- amorphous InGaZnO4 (cooled at 270 K/ps), In atom (bonded to 5 O; to 6 O without the defect; 2.50 Å from the defect) at an O vacancy (charge +2; the missing O was bonded to 3 In; nearest metals In at 2.3 Å, In at 2.5 Å, In at 2.7 Å, In at 3.2 Å and Ga at 3.5 Å): HSE06 on r2SCAN geometries (remark: such values missed their lab check, which had only other elements; a learned potential made the glass) quadrupole coupling constant C_Q of ¹¹⁵In -271 MHz
- wurtzite GaN (P63mc), C on Ga's site: r2SCAN with HSE06 band edges (remark: this method missed its lab check) most positive thermodynamically stable charge state 1 e, q_min (lowest stable charge state) 0.00 e
- CaHfO3 crystallized in a perovskite lattice, (001)-oriented film under -3% biaxial strain, space group P21/m, pseudocubic setting with a ≤ b: r2SCAN+rVV10 (remark: this method missed its lab check; r2SCAN+rVV10 missed a lab check of how strain shifts anatase's soft mode) soft-mode frequency along the a axis 216 cm⁻¹, soft TO mode frequency for E ∥ b 81 cm⁻¹, soft-mode frequency ω_s in the c direction 112 cm⁻¹, proportion of the ionic dielectric response along a arising from the soft phonon 0.11, relative contribution of the soft mode to the lattice dielectric constant along b 0.16, soft-mode fraction of the ionic dielectric constant along c 0.21
- 4H-SiC (P63mc), F on C's site next to P on C's site, 4H polytype, charge +2, on the C site with 4 Si at 1.89 Å, atom: Si with 2 C at 1.85 to 1.86 Å, 1 P at 2.22 Å and 1 Si at 2.58 Å, 2.2 Å from the defect: r2SCAN meta-GGA ground-state Bader charge of Si 1.86 e, defect-induced change in the Bader charge on silicon -0.87 e
- Co (P6_3/mmc), cleavage along a (0001) plane doped with Ga at Co sites, 4.78 Ga atoms/nm² (1 per 4 primitive surface cells), charge-neutral supercell, cleaved between atomic layers 1.98 Å apart: RPBE on rescaled PBEsol geometries (remark: the same calculation in PBEsol missed its lab check) change in relaxed ideal work of fracture per Ga atom (energy at the new surface minus that in the bulk, negative if embrittling) -0.94 eV, relative shift of the relaxed separation work from the pure-crystal value -18.0 %
- layered hexagonal (held flat) Al0.75Sc0.25N with Y on 4.17% of the cation sites, stress-free, one quasi-random Al34Sc12Y2N48 cell: HSE06 on r2SCAN+rVV10 geometries (remark: not checked against measurements) E − E_wz 125.7 meV per formula unit
- Al(CH3)3F(a) → Al(CH3)3(a) + F(a) on IrAl(110)-Al/Ir: optB88-vdW//rev-vdW-DF2 (remark: this method puts whole depositions too far uphill; a bond is so stretched that an adsorbate may be little more than its pieces) reaction energy with each species adsorbed separately 0.63 eV
- monoclinic HfO2, La_Hf, charge +2, spin 3/2, about C1 symmetry, nucleus: O with 1 O at 2.09 Å and 4 Hf at 2.20 to 2.45 Å, 7.0 Å from the atom with the most spin: DD-PBE0 on HSE06 geometries (remark: a lower, rearranged state exists) ¹⁷O isotropic hyperfine coupling constant -23.9 MHz, anisotropic part b of the ¹⁷O hyperfine interaction (A∥ = a_iso + 2b) -24.4 MHz, ¹⁷O quadrupolar coupling constant C_Q -7.18 MHz, N↑ − N↓ in the atom's Voronoi cell 0.451 electrons
- amorphous multicomponent oxide with In, Ga and Zn cations in a mole ratio of 2:1:1, O atom (bonded to 2 In and 2 Zn; 2.43 Å from the defect) at interstitial H (charge -1; as H on metal; nearest metals Zn at 1.7 Å, Zn at 1.8 Å, In at 2.1 Å, In at 3.1 Å and In at 3.3 Å): HSE06 on r2SCAN geometries (remark: such values missed their lab check; a learned potential made the glass; usually not the lowest form at this charge) NQCC C_Q for ¹⁷O 1.87 MHz
- Al dopant on the Hf site at the 180° (010) domain wall in orthorhombic Pca2_1 HfO2, with the tetragonal pattern reversed and the polar layers in register, which is locally Pbca, at -2% biaxial strain across the polar axis, charge -1, defect at (0, 0, 0) of the non-polar parent's cell, one defect per 52 Å² of wall, wall moving with oxygen crossing the cation plane: PBEsol on r2SCAN+rVV10 geometries (remark: not checked against measurements) clean-wall barrier for an equal wall area 0.724 eV
- tBuCOOH adsorbed on bare α-MoO3(010), non-dissociative adsorption, θ = 0.77 nm⁻²: rev-vdW-DF2//r2SCAN+rVV10 adsorption energy E_ads (negative = exothermic) -0.44 eV
- the gas-phase dissociative electron attachment e⁻ + Sn(SiCl3)Cl3 → SnCl3 + SiCl3⁻: r2SCAN-D4//ωB97X-D3(BJ) (remark: not checked against measurements) 0 K thermochemical threshold energy -0.35 eV